Computed values

Formula	Space group	Functional	Result	expt.
tetragonal TlSr2MnO5	P4/mmm, No. 123	r2SCAN+U	hole effective mass mh* in the (001) plane 1.8 m0; mh* along c 13 m0	-
orthorhombic Al4SnSe7	Pmn21, No. 31	r2SCAN+rVV10	nearest-neighbour bond length d(Al–Se) 2.32 angstrom; nearest-neighbour bond length d(Sn–Se) 2.77 angstrom	-
Ba2Ga5Sn3	P-4m2	r2SCAN	ρλ product along the least favorable axis 183 ×10⁻¹⁶ Ω m²	-
monoclinic Ba3Au4Sb2	C2/m, No. 12	r2SCAN+rVV10	Vzz at the Sb nucleus -24.3 ×10²¹ V/m²; electric field gradient asymmetry η at the antimony nucleus 0.33; absolute value of eQV_zz/h at the antimony nucleus 319 MHz; highest Sb NQR frequency 93.9 MHz	-
tetragonal Sc2HfGa	P4/mmm, No. 123	r2SCAN	Ga 4p electron count per atom (filled states) 2.5; mean energy of the filled gallium 4p states measured from the Fermi level -2.40 eV	-
MgIrO4	Pnc2	r2SCAN	bulk modulus B0 163 GPa	-
rhombohedral CuZn2Ga6	R3, No. 146	r2SCAN	ε2^inter(0.5 eV) 264; ε2^inter(0.75 eV) 166; ε2^inter(1 eV) 97; ε2^inter(1.25 eV) 71; ε2^inter(1.5 eV) 42; ε2^inter(2 eV) 22	-
trigonal barium titanate	P-3m1, No. 164	r2SCAN	bulk modulus B0 148 GPa	BaTiO3 (P4mm): bulk modulus 174 GPa
tetragonal Ca2AlSi2	P4/mbm, No. 127	r2SCAN	real part of the dielectric function at 633 nm 6.9; ε2 at 633 nm 12	-
tetragonal MgHfZr	I4mm, No. 107	r2SCAN	DOS(EF) (with SOC) 0.55 per eV per atom; atomization energy per atom with SOC 4.43 eV atom⁻¹	-
MnGeF6	Fm-3m	r2SCAN+U	Vzz at the Mn nucleus 0.024 ×10²¹ V/m²; electric field gradient asymmetry η at the manganese nucleus 0.00; absolute value of eQV_zz/h at the manganese nucleus 0.192 MHz; highest Mn NQR frequency 0.058 MHz; Vzz at the Ge nucleus 0.007 ×10²¹ V/m²; electric field gradient asymmetry η at the germanium nucleus 0.00	-
orthorhombic La2Ga3Si	Fmmm, No. 69	r2SCAN	orbital-resolved DOS at EF for La 5d (eV⁻¹ per La atom) 0.72; orbital-resolved DOS at EF for La 4f (eV⁻¹ per La atom) 0.062; orbital-resolved DOS at EF for Ga 4s (eV⁻¹ per Ga atom) 0.008; orbital-resolved DOS at EF for Ga 4p (eV⁻¹ per Ga atom) 0.15; orbital-resolved DOS at EF for Si 3p (eV⁻¹ per Si atom) 0.10	-
monoclinic Pd3Bi4	C2/m, No. 12	r2SCAN	optical absorption per unit volume of a small spherical particle in water between 400 and 700 nm 16 μm²/μm³; optical absorption per unit volume of a small spherical particle in water between 700 and 1350 nm 3.6 μm²/μm³	-
monoclinic Sr2Co2Ge2N	C2/m, No. 12	r2SCAN	shear elastic modulus 38.7 GPa; E 96.0 GPa; Poisson coefficient 0.24; ρ_calc 5.72 g/cm^3; bulk modulus B 59.1 GPa; universal anisotropic index 1.8	-
triclinic C12H8Cl3NO2S	P-1, No. 2	r2SCAN+rVV10	C 2p electron count per atom (filled states) 2.8; occupied C 2p band center relative to the valence band maximum -4.47 eV; H 1s electron count per atom (filled states) 0.7; occupied H 1s band center relative to the valence band maximum -5.66 eV; O 2p electron count per atom (filled states) 4.8; occupied O 2p band center relative to the valence band maximum -3.18 eV	-
monoclinic SrZn2Si2	P21/m, No. 11	r2SCAN	average Bader volume per Sr atom 18.1 Å³; average Bader volume per Zn atom 16.1 Å³; average Bader volume per Si atom 22.5 Å³	-
cubic triiron silicide	Fm-3m, No. 225	r2SCAN	ε2^inter(0.5 eV) 15; ε2^inter(0.75 eV) 6.1; ε2^inter(1 eV) 7.8; ε2^inter(1.25 eV) 11; ε2^inter(1.5 eV) 17; ε2^inter(2 eV) 42	-
monoclinic MgAgAu4	C2/m, No. 12	r2SCAN	C46 -10.4 GPa	-
tetragonal GdOs2Al2B	P4/mmm, No. 123	r2SCAN	μ0M 0.87 T; spin polarisation P(EF) 14 %	-
tetragonal Ni6GeSb	P4/mmm, No. 123	r2SCAN	bare intraband plasma frequency ħω_p 3.11 eV; smallest eigenvalue of the unscreened plasma frequency tensor 2.87 eV; energy of the lowest plasmon mode 17.77 eV; plasmonic figure of merit −ε′/ε″ at 633 nm 0.55; solar-weighted absorptance of an optically thick sample 37 %; daylight transmission at 10 nm thickness 24 %	-
Ba3CrHf2O9	C2/m	r2SCAN+U	Vzz at the Cr nucleus -7.94 ×10²¹ V/m²; electric field gradient asymmetry η at the chromium nucleus 0.05; absolute value of eQV_zz/h at the chromium nucleus 28.8 MHz; highest Cr NQR frequency 14.4 MHz; Vzz at the Hf nucleus -4.76 ×10²¹ V/m²; electric field gradient asymmetry η at the hafnium nucleus 0.29	-
rhombohedral Sc2CS	R-3m, No. 166	r2SCAN	Fermi-level density of states 0.028 per eV per atom	-
tetragonal Tl2NiBr5	I4mm, No. 107	r2SCAN+U+rVV10	formation energy -0.63 eV atom⁻¹	-
monoclinic Li2CuUS4	P2/m, No. 10	r2SCAN	net magnetic moment μ 0.12 Bohr magnetons per atom	-